DFT results

We ran DD-PBE0 on HSE06 geometries on a substitutional Sc impurity at the Hf site adjacent to a substitutional C impurity at the O site (ScHf–CO) in baddeleyite-type hafnia (charge +2, spin 1/2, on the O site with 3 Hf at a mean 2.08 Å, about C1 symmetry, nucleus: O with 1 C at 1.37 Å, 1 Hf at 2.17 Å and 1 Sc at 2.24 Å, 1.37 Å from the atom with the most spin) and found that its isotropic hyperfine parameter a for ¹⁷O is -13.4 MHz, its electron–nuclear dipolar coupling constant T for ¹⁷O (A∥ = A_iso + 2T) is -21.7 MHz, its ¹⁷O nuclear quadrupole coupling e²Qq/h is -7.46 MHz and its net unpaired spin inside the atomic Voronoi polyhedron is 0.124 electrons.